First-principles data

compound, space group, theory, shortest Mg–neighbor distance in the first coordination shell [Å], maximum distance from Mg to its first-shell neighbors [Å]
ordered Mg0.5Zn0.5Se, Cm, DFT (PBEsol), 2.535, 2.584
MgMnOSe, Pm, DFT (PBE), 2.143, 2.196
double perovskite MgLa2TiO6, -, DFT (PBEsol), 2.060, 2.068
MgZnW2O8, P2, DFT (PBE), 2.084, 2.181
MgSnGe2Sb4, Cm, r2SCAN meta-GGA, 2.927, 3.463
Mg3CdZn4O8, Pm, DFT (PBEsol), 1.956, 2.002
Mg2GeSiN4, Pc, DFT (PBE), 2.072, 2.126
CaMgH4, P21/m, DFT (PBE), 1.907, 2.204
LiMg2Sn, Cm, DFT-LDA, 3.016, 3.328
ordered Mg0.2Cd0.8O, Cm, DFT (PBEsol), 1.972, 2.010
Mg2SnSiN4, C2, r2SCAN meta-GGA, 2.056, 2.120